Simulation summary

Crystal & Symmetry & Case & Functional & Remark & Result \\
\hline
gaseous Ge(NH2)(dmamp) & - & name: amido(1-dimethylamino-2-methyl-2-propoxo)germanium & ωB97M-V//ωB97X-D3(BJ) & the ion is at best metastable & Ge 4p character of the added electron's orbital after structural rearrangement of the anion 87 %; O 2p character of the added electron's orbital after structural rearrangement of the anion 6 %; RMS radius of the excess-electron orbital in the rearranged anion 2.2 angstrom \\
the reaction Cu(P(CH3)3)(Cp)* → Cu(Cp)* + P(CH3)3* on Al/Cu-terminated θ-CuAl2(101) & - & - & harmonic transition-state theory on r2SCAN+rVV10//rev-vdW-DF2 & the same calculation in rev-vdW-DF2 missed its lab check on barriers & log10 of the reverse rate constant in s⁻¹ at 300 °C, per site at unit coverages -1.4; log10 of the reactive sticking probability at 300 °C 0.0 \\
*SiF$_2$ → *SiF + *F over Ir(100) & - & - & optB88-vdW//rev-vdW-DF2 & not checked against measurements & ΔE of reaction with adsorbates at infinite separation 0.40 eV \\
anatase O$_2$Ti & I4$_1$/amd & Zr$_{Ti}$ & HSE06 & a further charge may be stable & only stable charge state 0.00 e \\
gaseous AlMe2(CH2tBu) & - & name: dimethyl(neopentyl)aluminium & binary-encounter-Bethe (BEB) theory on G0W0 levels//ωB97X-D3(BJ) & not checked against measurements & k$_{ion}$ (Maxwellian electrons, k$_{BT}$ = 2 eV) 5.5e-16 m³/s; k$_{ion}$ (Maxwellian electrons, k$_{BT}$ = 3 eV) 4.8e-15 m³/s; k$_{ion}$ (Maxwellian electrons, k$_{BT}$ = 5 eV) 3.3e-14 m³/s; k$_{ion}$ (Maxwellian electrons, k$_{BT}$ = 10 eV) 1.8e-13 m³/s \\
cubic AsGa & F$\bar{4}$3m & pulled along [100] under a steady isostatic pressure of 8 GPa, otherwise free to deform, stress and strain zeroed after pressurization & r²SCAN & past the first instability in r2SCAN & relative change in volume ΔV/V$_0$ under 25% tensile strain 9.9 % \\
alpha-quartz O$_2$Si & - & Hg$_{Si}$, charge +1, spin 3/2, about C1 symmetry, nucleus: Si with 4 O at 1.60 to 1.67 Å, 1.67 Å from the atom with the most spin & DD-PBE0 on HSE06 geometries & a lower, rearranged state exists; the ground state is unsure & site spin magnetisation (Voronoi-cell integration) -0.001 electrons \\
Al/Mo co-substituted HfO$_2$ (monoclinic, P21/c) with cation fractions of 12.5% and 6.25%, respectively & - & fully relaxed Hf$_{26}$Al$_4$Mo$_2$O$_{64}$ supercell, one special quasi-random structure & r²SCAN & - & mean static dielectric constant at fixed strain 20.9; lowest principal clamped static permittivity ε^S 15.1; intermediate principal static κ at fixed strain 20.0; maximum principal static dielectric constant, strain-clamped 27.5 \\
α-In$_2$Se$_3$-like monolayer Al$_2$Te$_3$ & - & in a form with sixfold metals and the middle anion off-centre, on its own relaxed lattice & r²SCAN & not checked against measurements & energy relative to the polar phase 134.64 meV per 5-atom cell \\
silicon nitride wet-etch step in which aqueous F⁻ with NH$_4$⁺ breaks the Si-N bond of the model cluster Si(NH$_2$)$_2$(OH)-NH$_2$ & - & 3 extra explicit H2O, [preassociated etchant] = 1 M, associative mechanism & DLPNO-CCSD(T)/CBS//B3LYP-D4 plus ωB97M-V/SMD solvation & this method missed its lab check; ωB97M-V's Si-N barriers are far below those from measured etch rates & Δ‡G at 25 °C (greatest increase from the reactants or any preceding local minimum) 33.8 kJ mol⁻¹; per-bond log10 TST rate (rate in s⁻¹) for 1 M preassociated etchant at T = 25 °C 6.9 \\
H* on Si-terminated tetragonal MoSi$_2$(112) pre-covered with 1.8 C$_6$H$_6$ nm⁻² & - & supercell area of 1.65 nm² & r2SCAN+rVV10//rev-vdW-DF2 & the same calculation in rev-vdW-DF2 missed its lab check on clean surfaces; an adsorbed state may be short-lived; the clean surface's cell may differ in width & change in adsorption energy relative to the clean surface (positive = weaker binding) 0.22 eV \\
a-InGaZnO$_4$ with OH coverage of 6.9 nm⁻² & - & C atom (in C6H16HfN2; bonded to 3 H and N; one of 2 alike) of the adsorbed product of the step O-H* + O-Hf(NEtMe)3* → (O)2Hf(NEtMe)2* + HNEtMe (earlier: Hf(NEtMe)4 binds at O-H and loses NEtMe as HNEtMe), 0.86 nm⁻² coverage & PBEsol ΔSCF on r2SCAN+rVV10 geometries & its lab check passed, but had no case like this; one small patch, and a learned potential made the glass; the surface is metastable, as it has a lower form; the product may have lower forms & C 1s BE (vs. E$_{vac}$ of the adsorbate-free surface, one-point calibration to experiment) 290.73 eV \\